DFT results

cubic MgCoRuSn (F-43m) | DFT-r2SCAN | formation energy per atom -0.1 eV atom⁻¹
orthorhombic ScHfPd4Si2 (Amm2) | DFT-r2SCAN | mean atoms-in-molecules (AIM) charge on Sc 1.65 e | mean atoms-in-molecules (AIM) charge on Hf 1.78 e | mean atoms-in-molecules (AIM) charge on Pd -0.93 e | mean atoms-in-molecules (AIM) charge on Si 0.15 e
tetragonal CoRh4ZnGa2 (P4/mmm) | DFT-r2SCAN | EFG tensor eigenvalue Vzz for Co -13.3 ×10²¹ V/m² | asymmetry parameter η of the Co EFG tensor 0.00 | unsigned quadrupole coupling constant (QCC) of Co 135 MHz | max. NQR freq. (Co) 28.9 MHz | EFG tensor eigenvalue Vzz for Rh 1.37 ×10²¹ V/m² | asymmetry parameter η of the Rh EFG tensor 0.17
monoclinic CaScAlSiO6 (P21/c) | DFT-r2SCAN | minimum silicon–oxygen bond distance d_min 1.61 Å | minimum aluminum–oxygen bond distance d_min 1.72 Å | minimum scandium–oxygen bond distance d_min 1.97 Å | minimum calcium–oxygen bond distance d_min 2.33 Å
orthorhombic La2O2(O2) (Immm) | DFT-r2SCAN | formation energy per atom -3.1 eV atom⁻¹
tetragonal Sr3LaSi8 (P-4m2) | DFT-r2SCAN | number of electrons in occupied 5d states per La atom 2.3 | barycentre of the filled part of the La 5d band referenced to the Fermi energy -2.62 eV | number of electrons in occupied 4f states per La atom 0.2 | barycentre of the filled part of the La 4f band referenced to the Fermi energy -1.57 eV | number of electrons in occupied 3p states per Si atom 3.1 | barycentre of the filled part of the Si 3p band referenced to the Fermi energy -3.40 eV
Cs4BiH (C2/c) | r2SCAN+rVV10 | number of electrons in occupied 5p states per Cs atom 6.0 | band center ε_5p − E_VBM of occupied Cs states -10.13 eV | number of electrons in occupied 6s states per Bi atom 1.8 | band center ε_6s − E_VBM of occupied Bi states -8.89 eV | number of electrons in occupied 6p states per Bi atom 4.7 | band center ε_6p − E_VBM of occupied Bi states -0.38 eV
monoclinic RbHgCl2F (P21/m) | r2SCAN+rVV10 | minimum mercury–fluorine bond distance d_min 2.10 Å | minimum mercury–chlorine bond distance d_min 2.39 Å | minimum rubidium–fluorine bond distance d_min 2.70 Å
cubic ordered Zr0.75Ti0.25N (Pm-3m) | DFT-r2SCAN | optical reflectivity R at 450 nm 47 % | optical reflectivity R at 550 nm 90 % | optical reflectivity R at 633 nm 92 % | optical reflectivity R at 650 nm 92 %
orthorhombic Rb2VI5Br (Fmm2) | r2SCAN+U+rVV10 | mean atomic volume 38 Å^3/atom
triclinic C18H34B2FeN2 (P-1) | r2SCAN+rVV10 | EFG tensor eigenvalue Vzz for B 1.96 ×10²¹ V/m² | asymmetry parameter η of the B EFG tensor 0.07 | unsigned quadrupole coupling constant (QCC) of B 1.93 MHz | max. NQR freq. (B) 0.963 MHz
tetragonal Sr2AuGa3Al4 (P-4m2) | DFT-r2SCAN | number of electrons in occupied 5d states per Au atom 9.6 | barycentre of the filled part of the Au 5d band referenced to the Fermi energy -5.33 eV | number of electrons in occupied 4s states per Ga atom 1.1 | barycentre of the filled part of the Ga 4s band referenced to the Fermi energy -6.79 eV | number of electrons in occupied 4p states per Ga atom 2.6 | barycentre of the filled part of the Ga 4p band referenced to the Fermi energy -2.96 eV
orthorhombic CaLaAuSe3 (Cmcm) | r2SCAN+rVV10 | formation energy per atom -1.7 eV atom⁻¹
cubic Cu3NiSe4 (P-43m) | DFT-r2SCAN | largest sphere-integrated spin magnetisation 0.87 Bohr magnetons
monoclinic Rb2LaDySe4 (P2/m) | r2SCAN+rVV10 (remark: 4f levels left out) | E above hull 10 meV/atom | density 5.14 g/cc
MnZn7 (Fm-3m) | DFT-r2SCAN (remark: metallic, and in good metals electrons carry most of the heat) | Pugh's ductility index (B/G) 2.20 | vl 4.39 km/s | transverse sound velocity 2.33 km/s | Debye velocity 2.61 km/s | Debye temperature 323 K | lower limit of lattice thermal conductivity 0.87 W/mK
Na4Sc3AlO8 (R-3m) | r2SCAN shifted to the HSE06 gap | photon energy at which the direct absorption coefficient reaches 1 μm⁻¹ 5.92 eV | calculated offset of the absorption onset above the band gap 0.32 eV | photon energy at which the direct absorption coefficient reaches 10 μm⁻¹ 6.43 eV | linear absorption coefficient (direct transitions, 589 nm) 0.00 per μm | photovoltaic efficiency limit of a 0.5 μm film from direct optical transitions 0.0 %
HgVSe2 (P63/mmc) | r2SCAN+rVV10 | minimum vanadium–selenium bond distance d_min 2.49 Å | dNN(Hg–Hg) 3.32 Å
rhombohedral CsBrF2 (R-3m) | r2SCAN+SOC | r2SCAN band gap with spin-orbit coupling 3.58 eV
monoclinic Au3Ge4 (C2/m) | DFT-r2SCAN | absorption cross section per unit volume of a small sphere in water from 400 to 700 nm 12 μm²/μm³ | absorption cross section per unit volume of a small sphere in water from 700 to 1350 nm 3.0 μm²/μm³
monoclinic Li2Mn(CO3)(PO4) (P21/m) | r2SCAN+U | absolute difference between majority- and minority-spin VBM energies 0.87 eV | E_CBM(opposite spin) − E_CBM 2.22 eV
monoclinic Ba2Cu2P2Te2O13 (C2/c) | r2SCAN+U | Curie–Weiss temperature -27 K
tetragonal Mn3Pd12Ga (P4/mmm) | DFT-r2SCAN | modulus of rigidity (G) 49.9 GPa | E-modulus 136 GPa | negative ratio of transverse to axial strain 0.36 | density 10.6 g/cc | incompressibility K 165 GPa | AU 1.7
trigonal MnTiTeO6 (P-31c) | r2SCAN+U | electron effective mass in the ab plane 0.85 m_0 | electron effective mass along the c axis 5.8 m_0